First-principles data

SrCd$_2$Sb$_2$(10$\bar{1}$2) in #164, terminated by a half-occupied layer of Sr, with Cd beneath, from the bulk band edges; hybrid DFT (HSE06); electron affinity χ 2.85 eV
MgP$_2$O$_6$(110) in #15, O-terminated, with P beneath, from the bulk band edges; hybrid DFT (HSE06); electron affinity χ 3.62 eV
La$_2$NiO$_3$F$_2$(010) in #66, terminated by a half-occupied layer of O, with F beneath, from the bulk band edges; r²SCAN+U; electron affinity χ 2.65 eV
GaTi2V2Se8 in Imm2, (011) surface, ending in Ti over 3 Se, from the bulk band edges; hybrid DFT (HSE06); electron affinity χ 4.12 eV
C$_{18}$H$_{12}$F$_4$MnN$_2$O$_6$(1$\bar{1}$0) in #2, terminated by a half-occupied layer of H, with H, 2 O (out of CO$_2$), F (out of CF), C (out of CH) and C beneath, from the bulk band edges; hybrid DFT (HSE06); electron affinity χ 3.36 eV
MgZn7O8 in Cm, (001) surface, ending in Zn2O2 over MgZnO2, from the bulk band edges; DFT (r2SCAN); electron affinity χ 4.77 eV
LaCuMgSe$_3$(100) in #11, Se-terminated, with Mg beneath, from the bulk band edges; DFT (r2SCAN); electron affinity χ 4.43 eV
Gd$_3$ScO$_6$(11$\bar{2}$0) in #148, terminated by a half-occupied layer of Gd, with O beneath, from the bulk band edges; hybrid DFT (HSE06); electron affinity χ -1.62 eV
post-perovskite Fe$_2$O$_3$(001), terminated by a half-occupied layer of FeO, with O beneath, from the bulk band edges; r²SCAN+U; electron affinity χ 4.71 eV [experiment: Fe2O3 (α, R-3c): electron affinity = 4.5 eV]
CeRu4P12 in Im-3, cubic, (110) surface plane, terminated by P over 2 P, from the bulk band edges; DFT (r2SCAN); electron affinity χ 4.48 eV
ZnSiN$_2$(110) in #122, N-terminated, with ZnSi beneath, from the bulk band edges; hybrid DFT (HSE06); electron affinity χ 2.52 eV
CsTbS$_2$(10$\bar{1}$1) in #166, terminated by a half-occupied layer of Cs, with S beneath, from the bulk band edges; r²SCAN+rVV10 (remark: 4f levels left out); electron affinity χ 1.84 eV
Ba$_3$Sn$_2$(102) in #96, Ba-terminated, with Ba and 2 Ba beneath, from the bulk band edges; hybrid DFT (HSE06); electron affinity χ 1.58 eV
Mg$_6$ZrO$_8$(100) in #225, Mg$_2$ZrO$_4$-terminated, with O beneath, from the bulk band edges; DFT (r2SCAN); electron affinity χ -0.05 eV
GaRhO$_3$(0001) in #148, Ga-terminated, with 3 O beneath, from the bulk band edges; DFT (r2SCAN); electron affinity χ 3.91 eV
CoSn$_2$O$_5$(110) in #63, terminated by 2 O, with O beneath, from the bulk band edges; r²SCAN+U; electron affinity χ 4.65 eV